Calculated properties

ordered In0.25Ga0.25Al0.5N (Pmm2) | HSE06 hybrid DFT | formation energy from the elements: -0.8 eV per atom